First-principles data

When the reaction O-H* + HfCl4 → O-HfCl3* + HCl at a full inhibitor layer of phenylphosphonic acid (bound by PhPO3H2 + OH* → PC6H5O3* + H* + H2O; 3.3 per nm²) on amorphous HfO2 with 6.7 OH/nm² (1.19 nm² cell) is calculated with HSE06-D3(BJ)//r2SCAN+rVV10 (remark: not checked against measurements; one patch of a glass that a learned potential made), the ΔE_r for forming the adsorbed products from the non-interacting reactants is -0.79 eV and the ΔE_r for non-interacting reactants going to non-interacting products is -1.04 eV.